Compound	Symmetry	Case	Functional	Remark	Result
BaCdLa$_2$S$_5$	No. 140	fixed BaLa$_2$ZnS$_5$ cell	HSE	-	calculated energy gap 2.0 eV
C4H6Se	C2/c	-	r²SCAN+D3(BJ)	-	density 1.841 g/cm3; average nearest-neighbor distance ⟨d$_{NN}$⟩ 1.189 Å; cell length b 7.431 Å; c-axis lattice parameter 9.700 Å; conventional unit cell angle β 100.3 °; d$_{avg}$ (Se site to first-shell neighbours) 1.764 Å
Ge$_2$H$_2$O$_3$	No. 148	-	GW (G0W0@PBEsol)	-	onset energy of strong light absorption (abs. coeff. 10/μm) 7.700 eV; optical reflectivity at a wavelength of 589 nm 5.556 %; real refractive index (589 nm) 1.617; extinction coefficient k at 589 nm 0.000; real refractive index (193 nm) 1.820; extinction coefficient k at 193 nm 0.000
CrRh$_3$	No. 221	(001) in-plane biaxial strain of +2%, no out-of-plane cell relaxation	MACE-MPA-0 (machine-learned potential)	-	elastic strain energy 19.92 meV per atom; average of the two in-plane principal stresses (tension taken as positive) 10.84 GPa
ordered GeSe$_{0.25}$Te$_{0.75}$	No. 6	uniaxial strain ∥ [100]: +1.6%	r²SCAN+rVV10	doubtful: the gap is so narrow that the bands may be inverted	conduction-band effective mass 0.30 m₀
AlB2-type PuB2	P6/mmm	+1% uniaxial strain along [0001]	HSE	not the ground state	net magnetization 1.6 μ_B/atom
Ba$_3$Ge$_4$	No. 65	-	r²SCAN	doubtful: the gap is so narrow that the bands may be crossed or inverted	calculated energy gap 0.1 eV
WSn2S4Se2	P3m1	on the lattice of WV2S4Se2	BEEF-vdW	-	density of electronic states g(E) within roughly 0.2 eV on either side of the Fermi level 0.220 states/eV per atom
Pb2ZrO2Se2	I4/mmm	+3% uniaxial strain along [110], other dimensions held	HSE	-	calculated minimum direct band gap 2.196 eV; reciprocal of the direction-averaged inverse hole effective mass 0.269 m₀; elastic strain energy 12.79 meV per atom; uniaxial stress (+ tensile, − compressive) 6.445 GPa
Hg$_4$SSe$_2$Te	No. 25	under an applied pressure of 2 GPa	MACE-MPA-0 (machine-learned potential)	-	volume 30 Å^3/atom
AlCa$_6$FeO$_2$	No. 225	-	r²SCAN	doubtful	density of electronic states g(E) within roughly 0.2 eV on either side of the Fermi level 1.141 states/eV per atom; electron spin polarization in an energy window around E$_F$ -52.06 %
Al$_4$MgY	No. 216	-	AM05	-	density of electronic states g(E) within roughly 0.2 eV on either side of the Fermi level 0.704 states/eV per atom
Cd2Zn5S4Se3	R3m	-	r²SCAN	-	E$_{form}$ -0.8 eV per atom
AlNTa	No. 129	-	GGA-PBEsol	-	K$_0$ 157 GPa
As$_6$NbO$_{12}$	No. 148	-	vdW-DF2	-	volume 16 Å^3/atom
ordered Mg$_{0.5}$Cd$_{0.5}$O	No. 59	-	HSE06+BSE	-	n at 589 nm including e–h interaction 2.202